Simulation summary

Task: estimate the r²SCAN+rVV10 result for HfO2(100) (P42/nmc) (distorted by relaxation) on top of IrO2(100) (P42/mnm) (remark: this method missed its lab check).
Answer: film ε∞,zz (z along the surface normal) 4.86

Q: What does r²SCAN+rVV10 give for LaOF(001) (P4/nmm) on top of Ag(100) (Fm-3m) (remark: this method missed its lab check)?
A: The film ε∞,zz (z along the surface normal) is 3.15.

Q: What does r²SCAN+rVV10 give for MgO(100) (Fm-3m) on top of WN(10-10) (P-6m2) (remark: this method missed its lab check)?
A: The film ε∞,zz (z along the surface normal) is 3.02.

Q: What does r²SCAN+rVV10 give for CaF2(110) (Fm-3m) on top of Pt(110) (Fm-3m) (remark: this method missed its lab check)?
A: The film ε∞,zz (z along the surface normal) is 2.21.

Q: What does r²SCAN+rVV10 give for HfO2(100) (Pca21) on top of HfN(100) (Fm-3m) (remark: this method missed its lab check)?
A: The film ε∞,zz (z along the surface normal) is 4.64.

Task: estimate the r²SCAN+rVV10 result for P4/nmm LaOCl(001) on P63mc MoN(10-10) (remark: this method missed its lab check).
Answer: film ε∞,zz (z along the surface normal) 3.95

Q: What does r²SCAN+rVV10 give for P21/c La2Si2O7(001) on P-6m2 WC(10-10) (remark: this method missed its lab check)?
A: The film ε∞,zz (z along the surface normal) is 3.27.

Q: What does r²SCAN+rVV10 give for Y2O3(110) (Ia-3) on top of RuAl(110) (Pm-3m) (remark: this method missed its lab check)?
A: The film ε∞,zz (z along the surface normal) is 3.78.

Q: What does r²SCAN+rVV10 give for CaZrO3(010) (Pnma) on top of WC(10-10) (P-6m2) (remark: this method missed its lab check)?
A: The film ε∞,zz (z along the surface normal) is 4.23.

Task: estimate the r²SCAN+rVV10 result for CaZrO3(010) (Pnma) on top of Fe(100) (Im-3m) (remark: this method missed its lab check).
Answer: film ε∞,zz (z along the surface normal) 4.23

Q: What does r²SCAN+rVV10 give for Pca21 ZrO2(110) on Pm-3m RuAl(110) (remark: this method missed its lab check)?
A: The film ε∞,zz (z along the surface normal) is 5.12.

Task: estimate the r²SCAN+rVV10 result for R-3c AlF3(01-12) on Fm-3m TaC(100) (remark: this method missed its lab check).
Answer: film ε∞,zz (z along the surface normal) 1.98